Calculated properties

| crystal | symmetry | case | method | result |
|---|---|---|---|---|
| NiSc<sub>24</sub>Se<sub>24</sub>S<sub>23</sub> | P1, #1 | - | r2SCAN | bulk modulus 51 GPa |
| Ca<sub>16</sub>VSi<sub>7</sub>O<sub>32</sub> | P1, #1 | - | r2SCAN | shear modulus μ 52 GPa; tensile modulus 134 GPa |
| Nb<sub>5</sub>Si<sub>4</sub> | Pnma, #62 | - | r2SCAN | volume 16 Å³ per atom |
| Be<sub>2</sub>Sn<sub>2</sub>AsP<sub>3</sub> | C2, #5 | point defect Si<sub>P</sub> | r2SCAN, against HSE06's band edges | acceptor charge transition level referenced to the VBM 0.22 eV; energy separation between the deepest defect level and the nearest band edge 0.22 eV |
| Nb5Te | Cmmm | - | r2SCAN+rVV10 | calculated density 8.94 g/cm3; energy above the convex hull of competing phases 58 meV atom⁻¹; cohesive energy E<sub>c</sub> 6.18 eV atom⁻¹; DOS at E<sub>F</sub> 0.63 per eV per atom |
| La<sub>3</sub>IrPt | C2/m, #12 | - | r2SCAN | calculated density 8.59 g/cm3; energy above the convex hull of competing phases 28 meV atom⁻¹; cohesive energy E<sub>c</sub> 5.81 eV atom⁻¹; DOS at E<sub>F</sub> 0.67 per eV per atom |
| Ca3Ru2O7 | I4/mmm | - | r2SCAN | volume 12 Å³ per atom |
| Sc4ZrN4 | I4/m | - | r2SCAN | surface energy of the most stable facet and termination 1.38 J/m2; work function Φ for the most stable facet and termination 2.57 eV |
| RbHCl<sub>2</sub> | I4/mcm, #140 | - | r2SCAN+rVV10 | volume 25 Å³ per atom |
| Ba<sub>3</sub>GeO<sub>4</sub> | Pmn2<sub>1</sub>, #31 | - | r2SCAN | net magnetization 0.0 μB per atom |
| Th6Mn23-type Hf<sub>6</sub>Co<sub>23</sub> | - | - | r2SCAN+rVV10 | equilibrium crystal shape (ECS) elongation 1; flatness of the Wulff construction 1; Wulff-averaged surface energy 2.839 J/m2; formation energy ΔE<sub>f</sub> for a 5 nm crystallite 0.063 eV atom⁻¹; sphericity of the equilibrium crystal shape 0.97 |
| Ba<sub>6</sub>Au<sub>3</sub>Sb (20-1) | P2<sub>1</sub>/m, #11 | - | r2SCAN | r²SCAN ΔE<sub>ads</sub>(H) -0.61 eV; r²SCAN ΔE<sub>ads</sub>(S) -3.10 eV; r2SCAN adsorption energy of H relative to that of S 2.49 eV |